DFT results

SiO2 (amorphous, 4.1 surface OH per nm²), C atom (in C4H10AlO; bonded to 3 H and Al) of reacted AlMe2(OiPr) (split into C4H10AlO (on O) and CH3 (on Si)), adsorbed at a surface density of 0.69 × 10¹⁴ per cm² by r2SCAN ΔSCF on r2SCAN+rVV10 geometries (remark: not checked against measurements; one small patch, and a learned potential made the glass; the surface is metastable, as it has a lower form; other products may be lower) → core-level C 1s binding-energy shift (relative to C bonded to 3 H and Al in gaseous AlMe2(OiPr)) 0.00 eV, initial-state part of the C 1s shift (relative to C bonded to 3 H and Al in gaseous AlMe2(OiPr)) 0.72 eV, final-state (screening) part of the C 1s shift (relative to C bonded to 3 H and Al in gaseous AlMe2(OiPr)) -0.72 eV
O-precovered Ru(0001) (0.25 ML, hcp sites, 2×2), C atom (bonded to 3 H and N; C-N 1.42 Å; one of 2 alike) of intact adsorbed ZrCp(NMe2)3, adsorbed at a surface density of 0.99 × 10¹⁴ per cm² by PBEsol ΔSCF on r2SCAN+rVV10 geometries (remark: not checked against measurements) → core-level C 1s binding-energy shift (relative to C bonded to 3 H and N in gaseous ZrCp(NMe2)3, after adding the adsorbate-free surface's work function) -0.59 eV